DFT results

Compound, Symmetry, System, Functional, Remark, "Q_Bader(N), q = +5 [e]", "Q_Bader(N), q = 0 [e]", "Q_Bader(N), q = -1 [e]"
alpha-Ga2O3, R-3c, N on O's site, r²SCAN, this charge state isn't settled, 0.54, -1.25, -1.66